wurtzite AlN (space group P63mc), S on N's site, net spin 0 μB at charge +1 and 1 μB at charge 0 by DD-r2SCAN => ΔQ in the one-dimensional configuration coordinate diagram (+1/0) 1.88 amu^½ Å, maximum atomic displacement between charge states +1 and 0 0.21 Å
cubic Au (space group Fm3̄m), substitutional In (Au site) at the 1/2⟨110⟩ dislocation of 60° character, slip vector 1/2⟨110⟩ on (111), line sense along ⟨110⟩, one defect per 8.7 Å of dislocation length by GGA-PBEsol (remark: the same calculation in r2SCAN missed its lab check in other metals) => binding energy to the dislocation (positive = attractive) 0.18 eV
amorphous In-Ga-Zn oxide (In:Ga:Zn = 2:3:1), O atom (bonded to 1 Ga and 2 Zn; to 1 In, 1 Ga and 2 Zn without the defect; 3.07 Å from the defect) at an O vacancy (charge +2; the missing O was bonded to 2 In and 2 Zn; nearest metals In at 1.8 Å, Zn at 2.0 Å, Zn at 2.3 Å, In at 3.0 Å and Ga at 3.3 Å) by HSE06 on r2SCAN geometries (remark: such values missed their lab check; a learned potential made the glass) => ¹⁷O quadrupolar coupling constant C_Q 3.87 MHz
In-Ga-O in the amorphous phase (In:Ga at. ratio 1:1), Ga atom (neighbours O at 1.86, 1.88, 1.89, 1.97 and 1.98 Å; nearest metal Ga at 2.88 Å; 3.97 Å from the defect) at an O vacancy (charge +2; the missing O was bonded to 2 In and 1 Ga; nearest metals In at 2.1 Å, In at 2.7 Å, Ga at 3.0 Å, Ga at 3.0 Å and Ga at 3.2 Å) by HSE06 ΔSCF on r2SCAN geometries (remark: not checked against measurements; a learned potential made the glass; includes a lasting rearrangement of the glass; without the cell's charged background, about 0.2 eV higher per unit of positive charge) => XPS chemical shift ΔE_b of the Ga 2p level relative to its mean in the defect-free film -0.41 eV
P vacancy near the pseudomorphic In₀.₅Ga₀.₅P/GaAs(001) interface, 6.3 angstroms inside the In₀.₅Ga₀.₅P from interface 1, at a site with 2 Ga and 2 In bonds by TASK (remark: one site in one model; a metastable level in HSE06; the same calculation in HSE06 missed its lab check) => ε(+1/0) − E_VBM, GaAs 0.72 eV, ε(0/-1) − E_VBM, GaAs 0.78 eV, ε(-1/-2) − E_VBM, GaAs 1.32 eV
Cu substituting for Ni at the coincidence interface of NiAl(110) with Ru(0001), one solute atom per 0.93 nm², matched at 8:15 surface cells, rotated by 30°, Ru strained by -0.2% and -2.2% by r²SCAN (remark: not checked against measurements; an idealized interface, with no sites tried inside the Ru; the conductor would break within itself first) => ΔE_FS of a substitutional solute, bulk NiAl site to NiAl fracture surface (negative if bound) -0.38 eV
anatase TiO₂ supercell of 16 formula units with 1 Y and 1 Sb substituting for Ti, lowest-energy configuration found, zero stress, space group C2 by r2SCAN+rVV10 (remark: not checked against measurements) => shortest lattice parameter 3.809 Å, second-largest lattice parameter 3.809 Å, largest of the lattice constants a, b and c 9.722 Å, V/Z 35.26 Å3, largest deviation of an atom from its ideal position 0.25 Å
Al3Sc (space group Pm-3m), randomly placed Mg atoms on Al sites, 5.8 per 100 lattice sites, or 8% of the Al sites by GGA-PBEsol => N(E_F) 0.33 states/(eV atom)
the reaction Ru(Me-amd)2(CO)2* → Ru(Me-amd)2(CO)* + CO* on Ru(0001) precovered with 5.0 CH3 per nm², 1.59 nm² cell, Me-amd: N,N'-dimethylacetamidinate by optB88-vdW//rev-vdW-DF2 (remark: the same calculation in rev-vdW-DF2 missed its lab check on clean surfaces' barriers; any barrier to entering the layer is left out) => energy of the activated complex relative to the reactant in the gas phase -1.87 eV
HfSSe on SnS₂ with the Se plane at the interface (Se-Hf-S upward), AbC AbC stacking, stacking listed bottom to top, anions in uppercase, layers strained to a common in-plane lattice constant by optB86b-vdW (remark: not checked against measurements; sensitive to the choice of valence shells) => interlayer separation measured between the facing planes of atoms 2.971 Å
grain-boundary Zn in fcc Cu, S11 (332)[11̄0] symmetric tilt boundary, Γ = 1/1.20 atoms/nm² by r²SCAN (remark: only its sign was checked against measurements) => change in ideal work of separation per segregant atom, Rice-Wang thermodynamic model, segregant remaining at its as-fractured site (negative if embrittling) -0.12 eV, W_sep(segregated) − W_sep(clean), as-cleaved solute position -0.02 J m⁻²
hexagonal NTa (space group P6̄m2), WC-type phase, stretched in the [21̄1̄3] direction under uniaxial stress conditions by r²SCAN => ε_trans (⊥ load, ⊥ [011̄0]) at ε_axial = +1% -0.2 %, ε_trans (⊥ load, ⊥ [011̄0]) at ε_axial = +2.5% -0.6 %, ε_trans (⊥ load, ⊥ [011̄0]) at ε_axial = +5% -1.1 %, ε_trans (⊥ load, ⊥ [011̄0]) at ε_axial = +7.5% -1.7 %, ε_trans (⊥ load, ⊥ [011̄0]) at ε_axial = +10% -2.2 %, ε_trans (⊥ load, ⊥ [011̄0]) at ε_axial = +12.5% -2.8 %